Simulation summary

[r2SCAN] elemental ruthenium in P63/mmc, vacancy-mediated jump of one W solute atom into an adjacent vacant Ru site, hop length 2.64 Å, hop vector (0.33, 0.67, 0.5) in units of the lattice vectors a, b, c (remark: not checked against measurements): migration barrier = 1.85 eV
[ωB97M-V//ωB97X-D3(BJ)] the gas-phase dissociative ionization e⁻ + Rh(CO)(N2) → Rh(CO) + N2⁺ + 2 e⁻ (remark: not checked against measurements): minimum energy thermochemically required for the reaction at 0 K = 16.67 eV
[r2SCAN] molybdenum in Im-3m, Zr substituting for Mo at the unstable stacking fault for 1/2[11-1] slip on (112) (remark: not checked against measurements): E_seg at the site nearest the fault plane, negative for binding = -0.353 eV
[B2GP-PLYP-D3(BJ)//ωB97X-D3(BJ)] gas-phase negative ion formation via e⁻ + TiClBr → TiCl⁻ + Br (remark: not checked against measurements): minimum energy thermochemically required for the reaction at 0 K = 3.31 eV
[transition-state theory on rev-vdW-DF2//r2SCAN+rVV10 (no better than guessing on published processes)] bare cobalt(0001) versus amorphous SiO2, OH coverage 4.1 nm⁻², initial uptake of tricarbonyl(trimethylenemethane)ruthenium after the inhibitor 3-hexyne (100 Pa; a layer with a one-molecule gap in each cell wherever it stays), p_precursor = 10 Pa (remark: this method missed its lab check on sticking probabilities; first steps on ideal surfaces, not a film's selectivity; one patch of a glass that a learned potential made; the reference surface relaxed to a lower form; the slab has a lower form; this approach missed its lab check on selectivity; uptake on Co(0001) is rough): log10 of the ratio of the uptake rate on Co(0001) to that on SiO2 at 150 °C = 3.0
[r2SCAN+rVV10] WF6 on Ge(100)-(2×1) bearing an OH–H pair on every dimer in the same-side (non-alternating) arrangement along the row, non-dissociative adsorption, θ = 0.78 nm⁻²: net charge of the adsorbed species by Bader partitioning = -0.27 e, adsorption-induced change in vacuum level, ΔE_vac = 0.72 eV
[PBE0-D3(BJ)//ωB97X-D3(BJ)] gas-phase dissociative electron attachment e⁻ + Hf(MeCp)2Me → Hf(MeCp)Me⁻ + MeCp (remark: not checked against measurements): minimum energy thermochemically required for the reaction at 0 K = 4.27 eV
[HSE06 on r2SCAN geometries] amorphous In-Ga-Zn oxide (In:Ga:Zn = 2:1:1), O atom (neighbours Ga at 1.82 Å (which has 4 O), In at 2.13 Å (6 O), In at 2.31 Å (5 O); 2.36 Å from the defect) at an O vacancy (charge 0; the missing O was bonded to 2 Ga and 1 Zn; nearest metals Ga at 1.4 Å, Ga at 1.5 Å, Zn at 2.1 Å, Ga at 2.8 Å and Ga at 3.7 Å) (remark: such values missed their lab check; a learned potential made the glass): ¹⁷O quadrupolar coupling constant C_Q = -3.43 MHz, EFG tensor asymmetry = 0.44
[DD-RSH-CAM] Al7BN8 in Cm, Ru substitutional on B, chemically ordered alloy: nearest-neighbour distance dNN of Ru (neighbour: N), charge +3 = 1.84 Å, Ru off-site displacement, q = +3 = 0.15 Å, nearest-neighbour distance dNN of Ru (neighbour: N), charge +2 = 1.85 Å, Ru off-site displacement, q = +2 = 0.22 Å, nearest-neighbour distance dNN of Ru (neighbour: N), charge +1 = 1.94 Å, Ru off-site displacement, q = +1 = 0.24 Å
[optB88-vdW//rev-vdW-DF2] reaction Ta((CH3)3CN)(N(CH3)2)3(g) + 3 Al(CH3)3(g) → Al3Ta(s) + CH3C(CH2)CH3(g) + 3 CH3NCH2(g) + 5/4 C2H4(g) + HCN(g) + 3/2 H2(g) + 11/2 CH4(g) (remark: this method missed its lab check, putting depositions too far uphill): ΔE_elec of reaction = 4.29 eV, reaction Gibbs energy at 200 °C with all gaseous species at partial pressures of 1 bar = -1.59 eV, reaction Gibbs energy at 300 °C with all gaseous species at partial pressures of 1 bar = -2.68 eV, reaction Gibbs energy at 400 °C with all gaseous species at partial pressures of 1 bar = -3.76 eV
[PBE0-D3(BJ)//ωB97X-D3(BJ)] the gas-phase ion-pair formation e⁻ + Ru(CO)4(thf) → Ru(CO)4⁻ + THF⁺ + e⁻, thf: tetrahydrofuran (remark: not checked against measurements): minimum energy thermochemically required for the reaction at 0 K = 7.73 eV
[HSE06] hafnium(IV) silicate in I41/amd, H interstitial, net magnetization 0 μB (q = +1), 1 μB (q = 0) (remark: one charge is never the lowest (negative U); such energies were too low in their lab check): vertical absorption energy for exciting an electron from the defect at charge 0 to the conduction band = 5.79 eV, photon energy of vertical emission on hole capture at charge 0, if radiative = 1.45 eV
[B3LYP-D4/C-PCM] the second transition state in the aqueous cleavage of the Si-N bond of SiH3-NHSiH3 (a cluster model of hydrogen-rich nitride or polysilazane) by OH⁻, 3 further explicit waters, etchant at 1 mol/L, associative path; at this point: Si-N breaks and H transfer: distance between the central Si and the leaving N = 2.028 Å, imaginary-mode frequency νi (magnitude) = 1029 1/cm
[r2SCAN+rVV10] a-SiO2 (4.1 OH/nm²), band of the C-C stretch of CH bonded to two C and Hf (mixed with the skeletal bend at Hf bonded to five C, N and two O; the lower in wavenumber of 2 such; one mode per cell) at the reacting site after the step O-H* + O-Hf(C5H5)(NMe2)2* → (O)2Hf(C5H5)(NMe2)* + HNMe2 (earlier: HfCp(NMe2)3 binds at O-H and loses NMe2 as HNMe2), computational cell 1.5 nm² in area (remark: such values missed their lab check in r2SCAN+rVV10; one small patch, and a learned potential made the glass; the product may have lower forms): vibrational frequency in the harmonic approximation = 1148 1/cm, ω_harm (D in place of H) = 1089 1/cm
[B3LYP-D4/C-PCM] third transition state in the aqueous cleavage of the Si-Ge bond of Si(GeH3)(OH)2-GeH3 (a cluster model of SiGe) by water (helped by H3PO4), 3 further explicit waters, etchant at 1 mol/L, associative path; at this point: 2 H transfers: distance between the central Si and the leaving Ge = 4.236 Å, imaginary-mode frequency νi (magnitude) = 1159 1/cm
[r2SCAN] amorphous In-Ga-Zn-O (In:Ga:Zn = 4:1:1), Ga atom (with a share of the trapped electrons; neighbours O at 1.88, 1.89 and 1.98 Å; nearest metal In at 2.66 Å; 1.42 Å from the defect) at an O vacancy (charge 0; the missing O was bonded to 1 In and 2 Ga; nearest metals Ga at 1.4 Å, In at 1.9 Å, Ga at 2.0 Å, In at 3.5 Å and In at 3.6 Å) (remark: such values missed their lab check; a learned potential made the glass): C_Q (e²qQ/h) of ⁷¹Ga = 15.7 MHz, EFG tensor asymmetry = 0.39
[LAK on r2SCAN geometries] amorphous In-Ga-Zn-O (In:Ga:Zn = 2:1:2), O atom (bonded to 1 In, 1 Ga and 1 Zn; 2.89 Å from the defect) at an O vacancy (charge 0; the missing O was bonded to 1 In, 1 Ga and 2 Zn; nearest metals Zn at 1.6 Å, Ga at 1.8 Å, Zn at 1.8 Å, In at 2.9 Å and Zn at 3.4 Å) (remark: such values missed their lab check; a learned potential made the glass): ¹⁷O quadrupolar coupling constant C_Q = 4.53 MHz
[RPBE//rev-vdW-DF2] fragmentation of adsorbed CH2OH into CH2 and OH adspecies on Si-terminated t-WSi2(112) (remark: not checked against measurements; the surface itself rearranges): reaction energy with each species adsorbed separately = -1.31 eV
[DD-RSH-CAM] c-boron monoarsenide, Zr substitutional on B (remark: this method missed its lab check on levels): zero-phonon line (ZPL) for hole capture at q = 0 = 1.26 eV, Franck–Condon shift for hole capture at charge 0 = 0.23 eV, mean phonon energy Eph for capture of a hole by the 0 charge state = 32 meV, lower limit of the Huang-Rhys parameter for hole capture at q = 0 = 7.2, classical activation barrier to radiationless hole capture at a centre of charge 0 = 1.14 eV, peak emission energy Eem for hole capture at charge 0 (if radiative) = 1.03 eV
[ωB97M-V//ωB97X-D3(BJ)] the gas-phase dissociative electron attachment e⁻ + Si(NEtMe)(OMe)2 → Si(OMe)2 + NEtMe⁻ (remark: not checked against measurements): minimum energy thermochemically required for the reaction at 0 K = 1.18 eV
[HSE06 on r2SCAN geometries] amorphous In-Ga-Zn oxide (In:Ga:Zn = 2:1:3), Zn atom (bonded to 4 O at 1.92 to 1.98 Å), defect-free, quenched sample 1 (remark: such values missed their lab check; a learned potential made the glass): C_Q (e²qQ/h) of ⁶⁷Zn = 11.8 MHz
[harmonic transition-state theory on optB88-vdW//rev-vdW-DF2] surface reaction CH3CH(CH3)NCH(O)CHNCH(CH3)CH3_ads → CH3CH(CH3)NCHCHO_ads + CH3CH(CH3)N_ads over Ni(111) (remark: the same calculation in rev-vdW-DF2 missed its lab check on barriers): log10 of the forward rate coefficient in s⁻¹ at 200 °C = 7.5, log10 of the forward rate coefficient in s⁻¹ at 300 °C = 8.6, log10 of the forward rate coefficient in s⁻¹ at 400 °C = 9.3, log10 of the site-normalized backward rate constant in s⁻¹ at unit coverages, 300 °C = -2.4
[LAK + Boltzmann transport with a constant relaxation time] CaTl3 in Pm-3m, r2SCAN structure (remark: the same calculation in r2SCAN missed its lab check on Hall coefficients for a constant mean free path): low-field ordinary Hall constant at 295 K (positive if hole-like) = -1.21 ×10⁻¹⁰ m³/C
[ωB97X-D3(BJ)] gaseous In(hmds)⁻, doublet, anion of: (bis(trimethylsilyl)amido)indium: ZPE = 6.206 eV